Computed values

| crystal | case | theory | remark | result |
|---|---|---|---|---|
| α-cristobalite SiO2(101) with a single-silanol density of 4.9 nm⁻² | band of the Si-O stretch of O bonded to Si and Y (the higher in wavenumber of 2 such; one mode per cell) at the reacting site before the step Y-O-H* + HfCl4 → Y-O-HfCl3* + HCl (earlier: YCp3 binds at O-H and loses Cp as CpH, then H2O replaces the grafted group's Cp with OH, releasing CpH (twice)), cell area 1.6 nm² | r2SCAN+rVV10 | one OH had gained or lost an atom beforehand, which the equation doesn't show; noisy force constants | bond-projected interatomic force constant in Cartesian coordinates 32.3 eV/Å²; proportion of the band due to the named motion 77 % |
| rutile TiO2 with 1 Er for Ti and 1 Ta for Ti in 16 formula units | lowest arrangement found, stress-free, space group Cm | r2SCAN+rVV10 | not checked against measurements; the rutile cell can't hold a distortion that may lower it | average Ti–ligand bond length 1.956 angstrom; shortest bond distance involving titanium 1.866 angstrom; effective CN of Ti atoms 5.9; maximum displacement of titanium atoms from their ideal sites 0.10 angstrom; average Er–ligand bond length 2.165 angstrom; shortest bond distance involving erbium 2.154 angstrom |
| α-As2Te3 | Co_As center, Wyckoff letter i, multiplicity 4, bonded to 6 Te, mean bond length 2.88 Å | DD-RSH-CAM | this charge state isn't settled | distance between Co and its nearest neighbor Te in the -1 charge state 2.77 angstrom; off-center distance of the Co dopant, charge state -1 0.11 angstrom |
| HfO2(001) (monoclinic, fluorinated, bridging F: 7.6 nm⁻²) | N atom (bonded to 2 C and Si) of intact adsorbed SiMe2(NMe2)2, adsorbed at a surface density of 0.95 × 10¹⁴ per cm² | PBEsol ΔSCF on r2SCAN+rVV10 geometries | its lab check passed, but had no case like this; one of several forms of this termination; the surface is metastable, as it has a lower form | N 1s core-level binding energy (CLBE, from the surface's pre-adsorption vacuum level, aligned to one measured peak) 404.23 eV |